Computed values

PBEsol+DMFT run on Co2P (P-62m), Au_Co defect (4-fold site), 1 in every 18 substituted finished: largest persistent d-electron local moment in the paramagnet = 0.485 μB, largest unscreened (instantaneous) d-shell local moment = 1.457 μB
PBEsol+DMFT run on RuPt12Pd3 (P4/mmm), Ga substituting for Pt (site 3 of 5), 1 in 24 finished: largest persistent d-electron local moment in the paramagnet = 0.345 μB, largest unscreened (instantaneous) d-shell local moment = 1.590 μB
PBEsol+DMFT run on Ir3Co2 (R-3m), (10-11) face, 4.6 Å thick finished: largest persistent d-electron local moment in the paramagnet = 1.285 μB, largest unscreened (instantaneous) d-shell local moment = 1.811 μB, mass enhancement factor = 2.171
PBEsol+DMFT run on PdRhSe3 (R-3), Sc substituting for Rh, 1 in 6 finished: largest persistent d-electron local moment in the paramagnet = 0.108 μB, largest unscreened (instantaneous) d-shell local moment = 1.233 μB
PBEsol+DMFT run on Mn2AgAuCu2Al2 (P-4m2) finished: largest persistent d-electron local moment in the paramagnet = 3.476 μB, largest unscreened (instantaneous) d-shell local moment = 3.617 μB
PBEsol+DMFT run on MnGaSn, (001) film, about 12 Å thick, with Ge for the outermost Sn finished: largest persistent d-electron local moment in the paramagnet = 2.617 μB, largest unscreened (instantaneous) d-shell local moment = 3.020 μB
PBEsol+DMFT run on L12 MnPt3 (Pm-3m), Ga substituting for Pt, 1 in 24 finished: largest persistent d-electron local moment in the paramagnet = 3.953 μB, largest unscreened (instantaneous) d-shell local moment = 4.061 μB
PBEsol+DMFT run on La3Ni2N3P2 (I4/mmm) finished: largest persistent d-electron local moment in the paramagnet = 0.018 μB, largest unscreened (instantaneous) d-shell local moment = 0.782 μB
PBEsol+DMFT run on K2NiBr5 (I4mm), Se_Br defect (5-fold site), 1 in every 20 substituted finished: largest persistent d-electron local moment in the paramagnet = 1.423 μB, largest unscreened (instantaneous) d-shell local moment = 1.610 μB
PBEsol+DMFT run on NaZr2VF11 (C2/m), Cl_F defect (site 4 of 5), 1 in every 22 substituted finished: largest persistent d-electron local moment in the paramagnet = 2.965 μB, largest unscreened (instantaneous) d-shell local moment = 3.005 μB
PBEsol+DMFT run on infinite-layer LaNiO2, Ba_La defect, 1 in every 8 substituted finished: largest persistent d-electron local moment in the paramagnet = 0.626 μB, largest unscreened (instantaneous) d-shell local moment = 1.066 μB
PBEsol+DMFT run on Hf2Ir2CoNiGa2 (P-4m2) finished: largest persistent d-electron local moment in the paramagnet = 0.736 μB, largest unscreened (instantaneous) d-shell local moment = 1.531 μB, mass enhancement factor = 1.846
PBEsol+DMFT run on CaPdF5 (C2/c) finished: largest persistent d-electron local moment in the paramagnet = 0.880 μB, largest unscreened (instantaneous) d-shell local moment = 1.153 μB
PBEsol+DMFT run on MgMnHfSe4 (Imma) finished: largest persistent d-electron local moment in the paramagnet = 4.472 μB, largest unscreened (instantaneous) d-shell local moment = 4.517 μB
PBEsol+DMFT run on Mg6VFeO8 (P4/mmm), neutral antisite vanadium on the Mg sublattice (site 1 of 3), supercell size: 32 atoms finished: largest persistent d-electron local moment in the paramagnet = 3.850 μB, largest unscreened (instantaneous) d-shell local moment = 3.871 μB
PBEsol+DMFT run on orthorhombic RuB2, (110) face, 4.9 Å thick finished: largest persistent d-electron local moment in the paramagnet = 0.038 μB, largest unscreened (instantaneous) d-shell local moment = 1.523 μB, mass enhancement factor = 1.118
PBEsol+DMFT run on VAu8 (I4/mmm) (remark: not the ground state) finished: largest persistent d-electron local moment in the paramagnet = 3.215 μB, largest unscreened (instantaneous) d-shell local moment = 3.401 μB
PBEsol+DMFT run on Ca2CoC2N2 (C2/c), Mn_Co defect, 1 in every 4 substituted finished: largest persistent d-electron local moment in the paramagnet = 0.183 μB, largest unscreened (instantaneous) d-shell local moment = 1.809 μB
PBEsol+DMFT run on L21 MnFe2Si, In_Mn defect, 1 in every 8 substituted finished: largest persistent d-electron local moment in the paramagnet = 2.808 μB, largest unscreened (instantaneous) d-shell local moment = 3.119 μB
PBEsol+DMFT run on ScMnAsO (P4/nmm), Hf_Sc defect, 1 in every 8 substituted finished: largest persistent d-electron local moment in the paramagnet = 1.988 μB, largest unscreened (instantaneous) d-shell local moment = 2.660 μB
PBEsol+DMFT run on Ti3IrCo2 (P4/mmm) finished: largest persistent d-electron local moment in the paramagnet = 0.491 μB, largest unscreened (instantaneous) d-shell local moment = 1.627 μB, mass enhancement factor = 1.555
PBEsol+DMFT run on cubic perovskite SrRuO3 finished: largest persistent d-electron local moment in the paramagnet = 1.062 μB, largest unscreened (instantaneous) d-shell local moment = 1.782 μB, mass enhancement factor = 2.280
PBEsol+DMFT run on Ni5ZnP (P4/mmm), C_P defect, 1 in every 4 substituted finished: largest persistent d-electron local moment in the paramagnet = 0.170 μB, largest unscreened (instantaneous) d-shell local moment = 1.004 μB
PBEsol+DMFT run on L12 CrPt3, Zn_Pt defect, 1 in every 24 substituted finished: largest persistent d-electron local moment in the paramagnet = 3.578 μB, largest unscreened (instantaneous) d-shell local moment = 3.809 μB